Calculated properties

Ti4AgAl5 (P4/mmm) was studied in EAM (force field), where its elastic constant C44 equals 26.92 GPa, its Poisson's ratio (Hill average) equals 0.360, its longitudinal speed of sound in a polycrystal equals 4.953 km/s, its transverse speed of sound in a polycrystal equals 2.319 km/s and its elastic Debye temperature equals 300.2 K.